According to rev-vdW-DF2, a layer of atomic O on the W(110) surface (O coverage of 5.3 atoms/nm²) (remark: this method missed its lab check on pure metals) has a mean E_ads per O from H2O(g) with release of H2(g), negative for exothermic adsorption of -1.88 eV.

At the rev-vdW-DF2 level, the vicinal Ir(211) surface covered by a layer of atomic O (O coverage of 5.5 atoms/nm²) (remark: this method missed its lab check on pure metals) shows a mean E_ads per O from H2O(g) with release of H2(g), negative for exothermic adsorption of 0.30 eV.